DFT results

manganese(III) sulphate (C2, No. 5) by r2SCAN+U → density 3.21 g/cm³; vs experiment: Mn2(SO4)3 (hexagonal, R-3): density = 3.24 g/cm³
CsMgH3 (R-3m, No. 166) by r²SCAN → density 3.20 g/cm³, energy above competing phases -1 meV/atom, cohesive energy 2.21 eV/atom
CoThI5Br (P-1, No. 2) by r2SCAN+U → density 4.95 g/cm³, energy above competing phases 27 meV/atom
CsNaSnSeS (Pnma, No. 62) by r2SCAN+rVV10 → density 3.95 g/cm³, energy above competing phases 34 meV/atom, cohesive energy 3.30 eV/atom
V6AlP (F4132, No. 210) by PBE → density 5.75 g/cm³, energy above competing phases 16 meV/atom, cohesive energy 5.30 eV/atom, states at Fermi level 1.45 per eV per atom
Cs2AsF5 (I4mm) by r²SCAN → density 3.99 g/cm³, energy above competing phases 17 meV/atom, cohesive energy 3.75 eV/atom
Ta3PoI5 (P-1, No. 2) by r2SCAN+rVV10 → density 7.87 g/cm³, energy above competing phases 59 meV/atom, cohesive energy 4.26 eV/atom
La2CdO2Se2 (P42/nmc) by PBE → density 6.09 g/cm³, energy above competing phases 2 meV/atom, cohesive energy 5.35 eV/atom; vs experiment: density = 6.256 g/cm³ (tetragonal, calculated from lattice parameters)
MnHf3N4 (Pm-3m, No. 221) by r²SCAN → density 11.80 g/cm³, energy above competing phases 6 meV/atom, cohesive energy 6.82 eV/atom, states at Fermi level 0.18 per eV per atom
orthorhombic MnNiGe by r2SCAN+rVV10 → density 7.94 g/cm³, cohesive energy 4.48 eV/atom, states at Fermi level 0.41 per eV per atom
CsTl4Cl5 (I4/m) by PBE → density 5.10 g/cm³, energy above competing phases 5 meV/atom, cohesive energy 2.83 eV/atom
Tl2Pb2S3 (C2/c, No. 15) by r2SCAN+rVV10 → density 7.79 g/cm³, energy above competing phases 41 meV/atom, cohesive energy 3.40 eV/atom
Mn4Rh4C (P4/mmm, No. 123) by PBE → density 9.38 g/cm³, energy above competing phases 127 meV/atom, cohesive energy 5.25 eV/atom, states at Fermi level 0.95 per eV per atom
CsRbNiO3 (Ama2) by r²SCAN → density 4.31 g/cm³, cohesive energy 3.64 eV/atom
FeCrReO6 (P-421m, No. 113) by r2SCAN+rVV10 → density 7.02 g/cm³, energy above competing phases 17 meV/atom, cohesive energy 5.70 eV/atom
GdHg (Pm-3m, No. 221) by PBE → density 11.11 g/cm³, energy above competing phases -170 meV/atom, cohesive energy 2.45 eV/atom, states at Fermi level 1.52 per eV per atom
RuAsTe (P21/c, No. 14) by r²SCAN → density 8.43 g/cm³, energy above competing phases -50 meV/atom, cohesive energy 4.29 eV/atom; vs experiment: density = 8.58 g/cm³ (arsenopyrite type, 298 K, X-ray density)
W2TeSeS2 (Pmn21, No. 31) by r²SCAN → density 8.24 g/cm³, energy above competing phases 47 meV/atom, cohesive energy 5.03 eV/atom
wurtzite aluminium phosphide (P63mc, No. 186) by r²SCAN → density 2.34 g/cm³, energy above competing phases 5 meV/atom, cohesive energy 4.23 eV/atom; vs experiment: AlP (F-43m): density = 2.42 g/cm³, cohesive energy = 193 kcal/mol (four-coordinate structure)
MgMnSi (P4/nmm, No. 129) by r²SCAN → density 3.56 g/cm³, energy above competing phases 33 meV/atom, cohesive energy 3.45 eV/atom, states at Fermi level 0.39 per eV per atom
HgZnTeCl2 (P21/m), no spin by r2SCAN+rVV10 → density 5.41 g/cm³, cohesive energy 2.34 eV/atom
MnFe2TcO6 (Pc, No. 7) by r2SCAN+U → density 5.61 g/cm³, energy above competing phases 27 meV/atom
Sc3MnCo4 (Im-3m) by r²SCAN → density 6.19 g/cm³, cohesive energy 4.51 eV/atom, states at Fermi level 0.493 per eV per atom
lutetium carbodiimide (R32, No. 155) by r²SCAN → density 4.68 g/cm³, energy above competing phases 47 meV/atom, cohesive energy 6.35 eV/atom
NiCoFe4O8 (R3m, No. 160) by r2SCAN+U → density 5.25 g/cm³, energy above competing phases 13 meV/atom
Ba2HfMoO6 (P4/mmm) by HSE06 → density 7.70 g/cm³
FeMo2O4 (Cmcm) by r2SCAN+U → density 6.60 g/cm³, energy above competing phases 87 meV/atom
marcasite-type platinum dibismuthide by r²SCAN → density 12.63 g/cm³, cohesive energy 3.69 eV/atom, states at Fermi level 0.43 per eV per atom; vs experiment: PtBi2 (pyrite, Pa-3): density = 13.526 g/cm³ (298 K)
Cs2HfF6 (Fm-3m) by r²SCAN → density 4.73 g/cm³
CoVO4 (Cc, No. 9), spin-paired calculation by r2SCAN+U → density 5.16 g/cm³
KKrTeF7 (Cmcm) by r²SCAN → density 3.12 g/cm³, cohesive energy 3.04 eV/atom
BaSrLuTaO6 (I-4, No. 82) by r²SCAN → density 7.88 g/cm³, cohesive energy 6.79 eV/atom